{"formula": "unsupported (211) nanosheet comprising 5 cationic layers of antipolar Pbca-Hf0.5Zr0.5O2", "case": "indexed on a 10.0 × 5.2 × 5.1 Å cell, Hf and Zr in alternate planes, with 3 HF taken up on each face per 90 Å² cell", "xc": "r²SCAN+rVV10", "remark": "not checked against measurements", "in-plane surface stress τ in the direction of the 7.29 Å cell vector (positive in tension) [N/m]": 2.57, "diagonal component of the surface stress tensor perpendicular to the 7.29 Å lattice vector (tension taken as positive) [N/m]": 2.55, "shear surface stress abs(f12) (axis 1 along the 7.29 Å lattice vector) [N/m]": 0.10}
{"formula": "a-InGaZnO (In:Ga:Zn = 1:1:2)", "case": "O atom (bonded to 3 In and 1 Zn; 2.83 Å from the defect) at an O vacancy (charge +2; the missing O was bonded to 2 In and 2 Zn; nearest metals Zn at 2.3 Å, In at 2.3 Å, In at 2.3 Å, Zn at 2.8 Å and Zn at 3.2 Å)", "xc": "LAK on r²SCAN geometries", "remark": "such values missed their lab check; a learned potential made the glass", "¹⁷O quadrupole coupling constant (C_Q) [MHz]": 1.87}
{"formula": "the reaction SiH2Cl2* → SiH2Cl* + Cl* on Si-terminated NbSi2(10-12) precovered with 3.9 N(CH3)2 per nm²", "case": "1.53 nm² cell", "xc": "optB88-vdW//rev-vdW-DF2", "remark": "the same calculation in rev-vdW-DF2 missed its lab check on clean surfaces' barriers; the barrier may be far too high, as the path may not begin at the reactant's lowest pose; the layer rearranges into a higher form than its reference, and a lower one may exist; getting through the layer probably has a higher barrier; the saddle is mainly another motion than the bond's breaking; further bonds break past the saddle", "transition-state level on the energy profile, with the gas-phase reactant as zero [eV]": 0.20}
{"formula": "reaction SiH3Cl* → SiH2Cl* + H* on Si-terminated C54-TiSi2(111) precovered with 3.9 (Cp) per nm²", "case": "1.82 nm² cell", "xc": "optB88-vdW//rev-vdW-DF2", "remark": "the same calculation in rev-vdW-DF2 missed its lab check on clean surfaces' barriers; the layer has a lower arrangement that the search missed; the barrier may be too high, as the path starts above the reactants' lowest state; the path may rise further; only an estimate, as no saddle converged", "activation energy from the adsorbed reactant [eV]": 1.07, "transition-state level on the energy profile, with the gas-phase reactant as zero [eV]": 0.56}
{"formula": "bare (0001) face of beta-Si3N4", "case": "surface Si atom (bonded to 3 N, and to Xe of the adsorbate; 0.4 Å below the adsorbate-free surface's top heavy atom) beside reacted XeF2 (split into Xe (on Si) and 2 × F (on Si)), coverage 0.67 per nm²", "xc": "PBEsol ΔSCF on r²SCAN+rVV10 geometries", "remark": "its lab check passed, but had no case like this; the surface is metastable, as it has a lower form; other products may be lower; less sure, as electrons probably drifted into a level that the hole pulls down", "EB(Si 2p3/2) (adsorbate-free surface E_vac = 0, calibrated to one experimental line) [eV]": 107.24, "XPS chemical shift of Si 2p3/2 from the substrate component [eV]": 0.52}
{"formula": "free-standing (101) slab of tetragonal (P42/nmc) HfO2 with 6 cation layers", "case": "indexed on a 3.6 × 3.6 × 5.2 Å cell, bare, doped with 2 In for Hf and 1 O vacancy per 45 Å² cell, dopants in the middle layers", "xc": "r²SCAN+rVV10", "remark": "not checked against measurements; the doped film is only metastable", "mean Δ bond vector, doped vs undoped, cation layer 1 from the surface, symmetrized over both faces [Å]": 0.19, "mean Δ bond vector, doped vs undoped, cation layer 2 from the surface, symmetrized over both faces [Å]": 0.28, "mean Δ bond vector, doped vs undoped, cation layer 3 from the surface, symmetrized over both faces [Å]": 0.24}
{"formula": "Cl_O in amorphous In-Ga-Zn-O (In:Ga:Zn = 2:1:1)", "case": "mean over sites", "xc": "HSE06", "remark": "a learned potential made the glass; not checked against measurements; the sites that gave a value needn't be typical", "Fermi level, counted upwards from the conduction band minimum, at which the ion takes two electrons and parts into a neutral O vacancy and a distant ion (charge +1) [eV]": 0.36}
{"formula": "the reaction Co(CO)3(NO)* → Co(CO)2(NO)* + CO* on Co/Si-terminated CoSi(100) precovered with 5.1 CH3 per nm²", "case": "1.17 nm² cell", "xc": "optB88-vdW//rev-vdW-DF2", "remark": "the same calculation in rev-vdW-DF2 missed its lab check on clean surfaces' barriers; the barrier may be too high, as the path starts above the reactants' lowest state; the layer rearranges into a higher form than its reference, and a lower one may exist; any barrier to entering the layer is left out", "transition-state level on the energy profile, with the gas-phase reactant as zero [eV]": -1.36}
{"formula": "non-crystalline In-Ga oxide of metal composition In:Ga = 1:1", "case": "O atom (neighbours Ga at 1.85 Å (which has 4 O), In at 2.15 Å (5 O), In at 2.22 Å (6 O), In at 2.23 Å (5 O); 1.47 Å from the defect) at an O vacancy (charge +2; the missing O was bonded to 3 In and 1 Ga; nearest metals In at 2.0 Å, In at 2.1 Å, Ga at 2.3 Å, In at 2.5 Å and Ga at 3.3 Å), 1 eV broadening, energy scale calibrated to ZnO's measured peak", "xc": "LAK with a full core hole on r²SCAN geometries", "remark": "such values missed their lab check; a learned potential made the glass", "O K-edge absorption threshold (taken at a cross-section of 0.25 Mb) [eV]": 531.99, "center of gravity of the O K-edge absorption from 528 to 548 eV [eV]": 538.80, "O K-edge XAS peak position (1st of 3 peaks) [eV]": 533.7, "O K-edge absorption peak energy (2nd of 3 peaks) [eV]": 539.3, "position of the 3rd of 3 oxygen K-edge X-ray absorption peaks [eV]": 543.9}
{"formula": "3.0×10²¹ cm⁻³ Zn-doped SiC (polytype 4H, P63mc, Si-site dopant fraction 6.25%)", "case": "periodic array of neutral dopants, site beside 4 C (hexagonal), at the undoped r2SCAN lattice, site symmetry 3m, no spin-orbit coupling", "xc": "TASK on r²SCAN geometries", "remark": "not checked against measurements; another form is close in energy, and other methods may prefer it; its carriers are neither clearly free nor bound; the valence band edge is ill-defined", "calculated mean energy of the 2nd-lowest spin-minority impurity band within the band gap above the VB edge [eV]": 0.50, "calculated lowest energy of the second-lowest minority-spin intragap impurity band above the VB edge [eV]": -0.07, "calculated top of the second-lowest minority-spin impurity band in the gap above the valence band edge [eV]": 0.90, "filling of the second-lowest spin-minority impurity band within the gap [%]": 6, "percentage of the second-lowest minority-spin in-gap impurity band on Zn [%]": 19, "share of the second-lowest minority-spin intragap impurity band carried by the host atoms adjacent to the Zn dopant [%]": 57}
{"formula": "5-layer-thick WSe2 film stacked AbA-BcB-AbA-BaB-AbA", "case": "sites lettered from the bottom, anions in capitals", "xc": "rev-vdW-DF2", "remark": "not checked against measurements; sensitive to the choice of valence shells", "interlayer binding energy per van der Waals gap [meV/Å^2]": 22.79}
{"formula": "reaction Rh(cyclo[CCH2CH2CHCHCH2CH2CH])(acac)* → Rh(acac)* + cyclo[CCH2CH2CHCHCH2CH2CH]* on Rh(211)", "case": "acac: acetylacetonate", "xc": "rev-vdW-DF2", "remark": "this method missed its lab check; an adsorbate's ring lies on the surface, and has nearly left its metal", "activation energy from the adsorbed reactant [eV]": 0.07}
{"formula": "c-BAs", "case": "Bi_As", "xc": "HSE06", "only stable charge state q [e]": 0.00}
{"formula": "β-Ga2O3", "sg": "#12", "case": "nearest-neighbor S_O–Zn_Ga pair, charge 0, spin 1/2, on the Ga site with 4 O at a mean 1.84 Å and the O site with 3 Ga at a mean 1.91 Å, about Cs symmetry, nucleus: Ga with 4 O at 1.83 to 1.88 Å, 3.21 Å from the atom with the most spin, mean of 2 alike", "xc": "HSE06", "remark": "this charge is never the stable one", "nuclear quadrupole coupling constant (NQCC) of gallium-69 [MHz]": 17.1, "asymmetry parameter η": 0.23, "net spin within the atom's Voronoi cell [electrons]": 0.001, "s-orbital spin population in the atom's PAW sphere [electrons]": -0.001, "site-projected net spin of p character (PAW sphere) [electrons]": -0.002}
{"formula": "decomposition of chemisorbed or physisorbed SiClCH3 to surface-bound SiCH3 and Cl on Co/Si-terminated CoSi2(110)", "xc": "r²SCAN+rVV10//rev-vdW-DF2", "remark": "not checked against measurements", "ΔE_rxn (species adsorbed separately) [eV]": -0.62}
{"formula": "Mo(110) (clean)", "case": "band of the bend of CH bonded to two C and two Mo (mixed with the skeletal bend at CH bonded to two C and two Mo; the 7th highest in wavenumber of 7 such; 3 modes per cell) at the reacting site after the step RuCp2 → Ru(C5H5)* + C5H5*, 1.1 nm² cell", "xc": "r²SCAN+rVV10", "remark": "such values missed their lab check in r2SCAN+rVV10; the product may have lower forms", "harmonic band position averaged over modes with intensities as weights [cm-1]": 758, "harmonic frequency with H replaced by D [cm-1]": 580}
{"formula": "α-cristobalite SiO2(101) with 4.9 single silanols per nm²", "case": "reaction O-InMe2* + H2Se → O-InMe(SeH)* + CH4 (co-reactant's ligand exchange; following O-H* + InMe3 → O-InMe2* + CH4; the grafted In is bonded to one O and one OH of the surface), 1.63 nm² cell", "xc": "RPBE//r²SCAN+rVV10", "remark": "not checked against measurements", "reactant Ead (negative for exothermic adsorption) [eV]": -0.09, "reaction energy with reactants and products at infinite separation [eV]": -1.41, "reaction energy from separated reactants to separated products at the most favorable site found [eV]": -1.44, "ΔE (separated reactants → adsorbed products, before desorption) [eV]": -1.23, "desorption energy of the gas-phase product [eV]": -0.17}
{"formula": "amorphous Ga-Zn oxide (Ga:Zn = 1:5)", "case": "10 O atoms (those within 4 Å of the defect) at an O vacancy holding one H (charge +1; as H on metal; the missing O was bonded to 1 Ga and 2 Zn; nearest metals Ga at 1.8 Å, Zn at 1.9 Å, Zn at 2.4 Å, Zn at 3.3 Å and Zn at 3.6 Å)", "xc": "r2SCAN", "remark": "not checked against measurements; a learned potential made the glass; without the cell's charged background, about 0.2 eV higher per unit of positive charge", "mean initial-state chemical shift in O 1s binding energy with respect to the same sites in the defect-free host [eV]": 0.26}
{"formula": "Ti3SiC2", "sg": "#194", "case": "Mn_Ti, the lowest of the inequivalent sites", "xc": "PBEsol on r²SCAN geometries", "remark": "not checked against measurements", "defect formation energy of dissolved Mn, chemical potentials fixed by bulk Mn and bulk Ti [eV]": 1.84}
{"formula": "BaF2(111)", "case": "reaction Ba* + 2 F* + SiCl4(g) → Ba vacancy + BaFCl(g) + SiFCl3(g) at a top Ba atom (originally bonded to 7 F), 1.48 nm² cell", "xc": "rev-vdW-DF2//r²SCAN+rVV10", "remark": "r2SCAN+rVV10 missed its lab check on which materials etch", "energy change of the overall reaction per etched atom [eV]": 4.82}
{"formula": "Sn-substituted GaN (P63mc, N-site dopant fraction 1.39%, dopant density 6.1×10²⁰ cm⁻³)", "case": "periodic array of neutral dopants, at the undoped r2SCAN lattice, no spin-orbit coupling", "xc": "r2SCAN", "remark": "not checked against measurements", "calculated doping-induced band gap change between the host-like band edges [eV]": 0.097}
{"formula": "Ti-doped antipolar orthorhombic Pbca HfO2 with 6.25% of the cation sites occupied by Ti", "case": "clamped to the polar phase's (001) plane at 0% biaxial strain, in its own lowest orientation, one quasi-random Hf30Ti2O64 cell", "xc": "LDA", "remark": "not checked against measurements", "energy difference from the polar Pca2_1 film, E − E_film(Pca2_1) [meV per formula unit]": -15.9}
{"formula": "4H-SiC", "case": "nearest-neighbor Be_Si–P_Si pair, 4H polytype, charge 0, spin 1/2, on the hexagonal site of Si and the quasi-cubic site of Si, about C1 symmetry, nucleus: Si with 4 C at 1.86 to 1.90 Å, 1.86 Å from the atom with the most spin, the 3rd highest in isotropic coupling's size of 3 such", "xc": "HSE06", "remark": "the isotropic part lacks core polarization", "Si-29 contact hyperfine constant [MHz]": 25.3, "anisotropic ²⁹Si hyperfine constant b (A∥ = a + 2b) [MHz]": 0.50}
{"formula": "polar o-phase (Pca21) Hf0.5Zr0.5O2 (111) layer between two grounded Ir (111) contacts", "case": "6 cation planes thick, ordered alloy, fcc Ir strained to fit the film, abrupt single-domain model, polarization counted from cubic fluorite, with 1/2 O removed and 1/2 F added for each outermost cation at its top interface, at the bottom electrode", "xc": "PBEsol on r²SCAN+rVV10 geometries", "remark": "the same calculation in r2SCAN+rVV10 missed its lab check; includes any change in the interface's bonding", "change in electron barrier height on polarisation reversal (pointing away from the electrode minus towards it) [eV]": -0.15}
{"formula": "alpha-GaN", "case": "nearest-neighbor As_N–Fe_Ga pair, charge +2, spin 5/2, about Cs symmetry, nucleus: Ga with 4 N at 1.93 to 1.96 Å, 3.29 Å from the atom with the most spin, mean of 2 alike", "xc": "HSE06", "remark": "a state with opposed spins is lower; not HSE06's ground state; the isotropic part lacks core polarization", "⁶⁹Ga isotropic hyperfine coupling [MHz]": 6.08, "anisotropic part (A∥ − a_iso)/2 of the ⁶⁹Ga hyperfine interaction [MHz]": 1.18}
{"formula": "BN", "sg": "#216", "case": "Ti_B, charge 0, spin 1/2, about D2d symmetry, nucleus: N with 4 B at 1.54 to 1.57 Å, 3.99 Å from the atom with the most spin, mean of 8 alike", "xc": "r²SCAN on HSE06 geometries", "CQ(¹⁴N) [MHz]": -0.43, "net spin within the atom's Voronoi cell [electrons]": 0.002}
{"formula": "monoclinic P21/c Hf0.5Zr0.5O2 co-doped with Ba (6.25%) and Nb (12.5%) on the cation sublattice", "case": "stress-free, one quasi-random Hf13Zr13Nb4Ba2O64 cell", "xc": "HSE06", "remark": "the monoclinic phase is strongly distorted", "direction-averaged clamped-strain static permittivity": 22.0, "smallest eigenvalue of the static εr tensor at zero strain change": 17.2, "median principal value of the static relative permittivity tensor, constant strain": 22.6, "highest principal static k value at fixed strain": 26.3}
{"formula": "Al(C2H5)2(dmap) adsorbed on Al/Cu-terminated η2-CuAl(001) (axes b < c < a)", "case": "dmap: 1-dimethylamino-2-propoxide", "xc": "rev-vdW-DF2", "remark": "this method missed its lab check on binding energies", "adsorption free energy in the harmonic approximation at 200 °C and 10 Pa [eV]": -0.60, "adsorption free energy in the harmonic approximation at 300 °C and 10 Pa [eV]": -0.29, "adsorption free energy in the harmonic approximation at 400 °C and 10 Pa [eV]": 0.01}
{"formula": "diamond-cubic Ge", "sg": "#227", "case": "Fe_i, at the measured lattice, charge +1, spin 3/2, about C3v symmetry", "xc": "PBEsol on HSE06 geometries", "total spin population on the Fe atoms [electrons]": 2.46, "total spin population on the Ge atoms [electrons]": 0.54}
{"formula": "reaction HfCp2Cl2(g) + SiH3N(CH3)2(g) → HfSi(s) + 2 CpH(g) + CH3NCH2(g) + 2 HCl(g)", "xc": "optB88-vdW//rev-vdW-DF2", "remark": "this method missed its lab check, putting depositions too far uphill", "ΔE_rxn (electronic) [eV]": 5.28, "reaction free energy ΔG(T = 200 °C, pi = 1 bar for each gas) [eV]": 3.03, "reaction free energy ΔG(T = 300 °C, pi = 1 bar for each gas) [eV]": 2.60, "reaction free energy ΔG(T = 400 °C, pi = 1 bar for each gas) [eV]": 2.17}
{"formula": "Si vacancy with added 3 H near the interface of pseudomorphic Si0.75Ge0.25 on Si(001)", "case": "3.4 Å into the Si from interface 1", "xc": "HISS", "remark": "one site in one model; a nearby site is lower; a lower state of another sort isn't counted; not checked against measurements", "passivation reaction energy relative to H2 molecules, with the Fermi level at Si0.75Ge0.25 midgap (negative if exothermic) [eV]": -3.03}
{"formula": "the reaction Ru(PhEt)* + O* → Ru(cyclo[C(CH2CH2)CHCHCHCHCH])* + OH* on Ru(10-15)", "case": "PhEt: ethylbenzene", "xc": "harmonic transition-state theory on rev-vdW-DF2", "remark": "this method missed its lab check on barriers; an adsorbate's ring lies on the surface, and has nearly left its metal", "log10 of the forward reaction rate per site in s⁻¹ at unit coverages and 200 °C": -5.8, "log10 of the forward reaction rate per site in s⁻¹ at unit coverages and 300 °C": -2.6, "log10 of the forward reaction rate per site in s⁻¹ at unit coverages and 400 °C": -0.4}